Calculated properties

## amorphous InGaZnO4 (cooled at 3 K/ps), O atom (bonded to 1 In, 1 Ga and 1 Zn; 3.14 Å from the defect) at an O vacancy (charge +2; the missing O was bonded to 3 Ga; nearest metals Ga at 1.6 Å, Ga at 2.1 Å, Ga at 2.7 Å, Ga at 2.7 Å and In at 3.2 Å)
r2SCAN results
remark: such values missed their lab check; a learned potential made the glass; includes a lasting rearrangement of the glass
¹⁷O quadrupolar coupling constant C_Q: 5.45 MHz
η_Q: 0.24

## clean Mo(110) surface after addition of 1.2 Br/nm², recoil ejection of MoBr from the surface, outward-normal kick to the whole MoBr group incl. shared ligands, 10 Mo-Mo and 2 Br-Mo bonds to the surface, Mo 2.09 Å below the highest atom, 0.84 nm² cell, 0 K, single trajectory at 9.467 eV recoil
r2SCAN molecular dynamics results
restoring force on the MoBr group at t = 172.03 fs: 1.50 eV/Å
restoring force on the MoBr group at t = 232.03 fs: 0.77 eV/Å
restoring force on the MoBr group at t = 316.03 fs: 0.26 eV/Å

## F replacing one S atom in isolated 1L puckered SnS
r2SCAN+rVV10 results
remark: a lower bound, as the guest's own compounds aren't counted; not checked against measurements
neutral dopant formation energy in Sn-rich conditions with F2(g) as the F reference: -2.20 eV
neutral dopant formation energy in S-rich conditions with F2(g) as the F reference: -1.43 eV

## theta-Al2O3, point defect Mg_{Al}, 6-fold O-coordinated Al site, mean distance 1.93 Å, total magnetic moment 1 μB for q = 0 and 0 μB for q = -1
HISS + one-dimensional multiphonon theory with HSE06 coupling results
remark: from an extrapolated curve; near or past the s-wave limit, so it only shows fast capture; such values missed their lab check badly, and real capture can be far faster
direct multiphonon-emission cross section for valence-band hole capture at 300 K, q = -1: 8.7e-12 cm²

## interstitial H near the interface of amorphous Al2O3 on bixbyite In2O3(001), 1.2 Å into the amorphous Al2O3 from interface 1, bonded to 1 O at charge +1, bonded to 2 In at charge -1
HSE06 results
remark: one site in one model; one charge is only metastable; its depth differs with its charge; this method missed its lab check; includes rebonding
ΔQ = (Σ m_i ΔR_i²)^½ between charge states +1 and -1: 14.0 amu^½ Å

## monoclinic HfO2, (Ti_{Hf} + H_{i}) complex, N↑ − N↓ equivalent to 0 μB at q = -1 and 1 μB at q = -2, higher-lying local minimum at q = -1
DD-r2SCAN results
remark: one charge is never the lowest (negative U); the pair isn't bound at some charges; the host also self-traps holes; such values missed their lab check
PL FWHM (0 K, hole capture, initial charge -2): 0.56 eV

## bare Ru(0001) surface, gain peak (mostly the C-H stretch of CH3 bonded to C; the lower in wavenumber of 2 such) in the infrared difference spectrum (after less before, reacting groups only, field normal to the surface, 20 cm-1 line width) of the step AlMe2(OiPr) → AlMe(OiPr)* + Me*, in-plane cell area of 1.0 nm²
r2SCAN+rVV10 results
remark: such values missed their lab check in r2SCAN+rVV10; the product may have lower forms
harmonic frequency: 2897 1/cm

## the reaction SiH3Cl* → SiH2Cl* + H* on Si-terminated IrSi(011) (axes b < a < c) precovered with 5.1 F per nm², 1.57 nm² cell
r2SCAN+rVV10//rev-vdW-DF2 results
remark: the same calculation in rev-vdW-DF2 missed its lab check on clean surfaces' barriers; the clean surface's value is doubtful
ΔE_TS relative to the clean surface (gas-phase reference for both): -0.15 eV

## elementary step CHCCHCCHC* + * → CHCCHCCH* + C* on Rh(100)
harmonic transition-state theory on RPBE//rev-vdW-DF2 results
remark: the barrier may be too low, as DFT didn't follow the whole path
log10 of the forward rate constant in s⁻¹ at 200 °C: 2.5
log10 of the forward rate constant in s⁻¹ at 300 °C: 4.4
log10 of the forward rate constant in s⁻¹ at 400 °C: 5.7
log10 of the reverse rate constant in s⁻¹ at 300 °C, per site at unit coverages: 1.9

## low-cristobalite SiO2(101) with 4.9 single silanol groups per square nanometre, reaction O-ZnCl* + H → O-Zn* + HCl (ligand's removal by a hydrogen atom; following O-H* + ZnCl2 → O-ZnCl* + HCl; the grafted Zn is bonded to one O and one OH of the surface), A = 1.63 nm² per surface cell
ωB97M-V//r2SCAN+rVV10 results
remark: not checked against measurements
ΔE‡ measured from the infinitely separated reactants: 0.69 eV
reverse reaction barrier relative to the adsorbed product state: 0.84 eV
effective energy barrier including the desorption step (largest climb from any state to any later state): 0.69 eV

## initially bare Si(100), with buckled dimers (p(2×2)), after adding 13.5 F per nm², one impact of a neutral 50 eV Ar atom, incident at 55° from the normal, on a line that passes 1.98 Å from F 1.0 Å above the top and 0.81 Å from F 0.9 Å above the top, slab at 0 K
r2SCAN molecular dynamics results
remark: not checked against measurements; the slab is thin for this impact; one trajectory, not a mean
number of slab bonds broken and not re-formed between the remaining atoms after relaxation: 5
post-relaxation number of new bonds between the remaining slab atoms: 4

## bare (100) face of MgO, C atom (bonded to 2 C and F) of intact adsorbed hexafluorobutadiene, surface coverage 0.71 nm⁻²
HSE06 ΔSCF on r2SCAN+rVV10 geometries results
remark: its lab check passed, but had no case like this; at best metastable, as a reacted form is lower
E_B(C 1s) (adsorbate-free surface E_vac = 0, calibrated to one experimental line): 291.67 eV

## bare Ge(100), with buckled dimers (p(2×2)), Cl atom (in Cl5Si2; bonded to Si; Cl-Si 2.08 Å) of reacted Si2Cl6 (split into Cl5Si2 (on Ge) and Cl (on Ge)), coverage 0.78 per nm²
PBEsol ΔSCF on r2SCAN+rVV10 geometries results
remark: its lab check passed, but had no case like this; other products may be lower
E_B(Cl 2p3/2) (adsorbate-free surface E_vac = 0, calibrated to one experimental line): 204.79 eV

## wet-chemical Ge-Si bond oxidation in SiGe (GeH(SiH3)(OH)-SiH3 cluster) by aqueous H2O2 containing HCl, 3 extra waters included explicitly, relative to the preassociated etchant at 1 M, multistep oxidation path
B3LYP-D4/C-PCM results
remark: this method missed its lab check; ωB97M-V's barriers for Ge and SiGe are far above those from measured etch rates
ΔG at 25 °C from the lower to the upper of the two points defining the ωB97M-V barrier: 86.9 kJ/mol

## 4H-SiC (space group P6_3mc), (Ti_{Si} + C_{i}) complex, 4H polytype, charge -1, Cs symmetry, atom: the defect's C, with 1 C, 1 Si and 1 Ti as neighbours
r2SCAN results
largest principal self-force constant with all other atoms frozen: 68.0 eV/Å²
on-site force constant along the intermediate principal axis (all other atoms fixed): 21.0 eV/Å²
on-site IFC (softest axis, other atoms fixed): 4.76 eV/Å²

## ZnSe, (Al_{Zn} + In_{Zn}) complex, charge 0, atom: In with 4 Se at 2.67 to 3.35 Å, 1 Al at 2.76 Å and 2 Zn at 3.23 Å, part of the defect
r2SCAN results
net Bader charge on In in the ground state: 0.47 e

## a-InGaO (In:Ga = 1:2), In atom (with a share of the trapped electrons; neighbours O at 2.05, 2.16, 2.40 and 2.50 Å; nearest metal In at 2.78 Å; 4.28 Å from the defect) at interstitial H (charge -1; as a hydroxyl; nearest metals Ga at 2.4 Å, Ga at 2.6 Å, In at 2.6 Å, Ga at 2.7 Å and In at 3.0 Å)
r2SCAN ΔSCF results
remark: not checked against measurements; a learned potential made the glass; metals trap two of the electrons, and in HSE06 such forms are almost never as stable as charge +1; without the cell's charged background, about 0.2 eV higher per unit of positive charge
In 3d core-level shift (CLS) from the mean In binding energy in the pristine film: -0.65 eV

## amorphous In-Zn oxide (In:Zn = 1:5), Zn atom (bonded to 4 O; 2.54 Å from the defect) at an O vacancy holding two H (charge 0; as two H on metals; the missing O was bonded to 2 In and 2 Zn; nearest metals Zn at 1.9 Å, In at 2.2 Å, In at 2.5 Å, Zn at 2.7 Å and Zn at 3.6 Å)
LAK on r2SCAN geometries results
remark: such values missed their lab check; a learned potential made the glass; the sign means little, as η is near 1
⁶⁷Zn quadrupolar coupling constant C_Q: 21.0 MHz

## Nb (space group Im-3m), vacancy-mediated osmium diffusion, substituting for Nb, as a complex with a vacant Nb site
optB86b-vdW on r2SCAN geometries results
remark: the same calculation in r2SCAN missed its lab check on differences between solutes
Q with thermal equilibrium vacancies: 4.57 eV
activation energy of diffusion at a fixed vacancy concentration: 1.77 eV

## amorphous mixed oxide of indium, gallium and zinc in the atomic proportions 5:1:6, O atom (bonded to 1 Ga and 2 Zn; 3.33 Å from the defect) at interstitial H (charge +1; as a hydroxyl; nearest metals In at 2.5 Å, In at 2.6 Å, In at 2.7 Å, Ga at 2.7 Å and Zn at 3.0 Å)
LAK on r2SCAN geometries results
remark: such values missed their lab check; a learned potential made the glass
¹⁷O quadrupolar coupling constant C_Q: 4.91 MHz

## amorphous In-Ga oxide (In:Ga = 3:1), O atom (bonded to 4 In; 2.73 Å from the defect) at an O vacancy (charge 0; the missing O was bonded to 3 In and 1 Ga; nearest metals In at 1.8 Å, In at 2.0 Å, Ga at 2.1 Å, In at 2.7 Å and Ga at 3.7 Å)
r2SCAN results
remark: not checked against measurements; a learned potential made the glass; it may ionize in a larger cell; with the core hole its sign may differ
initial-state O 1s core-level binding energy shift relative to the O average in the defect-free film: -0.25 eV
initial-state O 1s core-level shift (CLS) from the same atom's binding energy in the pristine structure: 0.14 eV

## bixbyite In2O3, (N_{O} + Zn_{In}) complex, most favourable atomic arrangement for each defect charge
DD-r2SCAN results
remark: not checked against measurements
E(4+/3+) - E_VBM: 1.09 eV
pressure coefficient of the energy separation from the VBM up to the (+4/+3) level: -34 meV/GPa
d[E_C − ε(+4/+3)]/dP: 70 meV/GPa

## RuSi (space group Pm-3m), vacancy-mediated titanium diffusion, substituting for Si, as a complex with a vacant Si site
r2SCAN results
remark: this method missed its lab check
activation energy of diffusion at a fixed vacancy concentration: 4.04 eV

## a-GaZnO (Ga:Zn = 5:1), O atom (bonded to 3 Ga; 3.21 Å from the defect) (the lower in coupling of 2 such) at an O vacancy (charge 0; the missing O was bonded to 3 Ga; nearest metals Ga at 1.6 Å, Ga at 1.6 Å, Ga at 2.9 Å, Zn at 3.7 Å and Ga at 3.7 Å)
r2SCAN results
remark: such values missed their lab check; a learned potential made the glass
¹⁷O quadrupolar coupling constant C_Q: 4.59 MHz
η_Q: 0.39

## Ta2C (space group P-3m1), Fe migration by the vacancy mechanism, on Ta's site, paired with a vacancy of Ta, rich limits set by the pure elements or spontaneous vacancies, ignoring other compounds
RPBE on r2SCAN geometries results
remark: the same calculation in r2SCAN missed its lab check; diffusion in real samples may be far faster
activation energy for diffusion including vacancy formation in the tantalum-rich limit: 7.48 eV
activation energy for diffusion including vacancy formation in the carbon-rich limit: 6.49 eV

## F⁻-mediated splitting of GaCl2(H2O)-OGa(OH)2(H2O) (Ga2O3 model cluster) at its Ga–O bond under aqueous conditions, 3 extra explicit H2O, [etchant] = 1 M, incoming ligand coordinates to the metal first
r2SCAN-D4/SMD//B3LYP-D4 results
remark: this method missed its lab check; the metal has fewer neighbors than in many solids, so may react far more easily than its film; the metal may hold too few waters; ωB97M-V's barriers on metals are below measured ones; forms with a further bridge, which can be much lower, were left out
overall free-energy barrier ΔG‡ (25 °C, largest climb from the reactants or any earlier minimum): 24.5 kJ/mol
log10 of the reaction rate per bond in 1/s from the Eyring equation at 25 °C with 1 M etchant: 8.5

## [Sn(C3H2O4)(OH)]⁻ in aqueous solution, distorted trigonal pyramidal, singlet, ligand bound by 2 carboxyl O; ligand, in any protonation state: malonate
B3LYP-D4/C-PCM with no outer waters results
tin–carboxyl oxygen bond length: 2.203 Å
Sn–OH distance: 2.088 Å

## a-InZnO (In:Zn = 1:2), O atom (of a hydroxyl; neighbours Zn at 1.96 Å (which has 5 O), Zn at 2.02 Å (4 O), Zn at 2.03 Å (4 O); H at 0.968 Å; 0.97 Å from the defect) at interstitial H (charge +1; as a hydroxyl; nearest metals Zn at 2.5 Å, Zn at 2.6 Å, Zn at 2.6 Å, Zn at 2.7 Å and Zn at 2.9 Å)
LAK with a full core hole on r2SCAN geometries results
remark: such values missed their lab check; a learned potential made the glass
O K-edge XANES onset shift (same atom, with defect minus without): 1.55 eV
E_centroid(with defect) − E_centroid(without defect) for the same atom's O K-edge absorption: 0.74 eV

## pristine Cu(111), surface Cu atom (bonded to H and 9 Cu; level with the adsorbate-free surface's top heavy atom; one of 2 alike) beside the adsorbed product of the step C5H5* → C5H4* + H* (earlier: Cp is adsorbed alone), surface coverage 1.14 nm⁻²
r2SCAN+rVV10 results
remark: the product may have lower forms
bonded Cu–H distance: 1.71 Å
d_min(Cu–Cu): 2.49 Å
d_max(Cu–Cu): 2.61 Å

## gallium- and lutetium-codoped wurtzite AlN, with 8.33% and 8.33% of cation sites occupied, respectively, zero stress, single Al40Ga4Lu4N48 SQS, homogeneous polarization switching via the nonpolar h-BN-like phase
r2SCAN results
remark: not checked against measurements
ferroelectric switching barrier: 245.2 meV per formula unit
end-point energy difference of the switching path (final minus initial) at fixed dopant arrangement: 2.0 meV per formula unit
spontaneous polarization P_s (half the switched charge along c): 129.0 μC/cm²

## a 4-atom Mo cluster on bare monoclinic WO3(001), lowest form found, unreacted with the surface
rev-vdW-DF2 results
remark: the same calculation in r2SCAN+rVV10 missed its lab check; an atom lies within the surface; rests on an intact structure that is metastable against reacting with the surface
per-atom dissociation energy of the supported cluster into isolated adatoms: -0.17 eV

## Ga7AlAs8 (space group F-43m), C on Ga's site, an ordered alloy, on the 4a site with 4 As neighbours at a mean 2.46 Å, with the pure elements as reservoirs
rev-vdW-DF2 with HSE06 band edges results
remark: not checked against measurements
formation energy ΔE_f with the Fermi level at the center of the bandgap: 4.22 eV
most stable charge state with the Fermi level at midgap: 1 e